DFT (r2SCAN) gives an H atom (of a hydroxyl; nearest O at 0.972 and 2.48 Å; its O has Ga at 2.04 Å (which has 5 O), In at 2.22 Å (6 O), In at 2.41 Å (6 O)) at interstitial H (charge +1; as a hydroxyl; nearest metals Ga at 2.5 Å, In at 2.6 Å, In at 2.8 Å, In at 3.1 Å and In at 3.3 Å) in amorphous multicomponent oxide with In, Ga and Zn cations in a mole ratio of 3:2:1 (remark: such values missed their lab check, which had only other elements; a learned potential made the glass) an electric quadrupole coupling constant C_Q of the ²H nucleus of 0.280 MHz and an electric field gradient asymmetry parameter of 0.04.